Y3LuGa3B in Cm by r2SCAN (remark: doubtful: the cell and its end members may not have kept one structure) => energy of mixing ΔE<sub>mix</sub> (reference states: Y<sub>3</sub>LuB<sub>4</sub> and Y<sub>3</sub>LuGa<sub>4</sub>, both in space group Cm) 132.5 meV per atom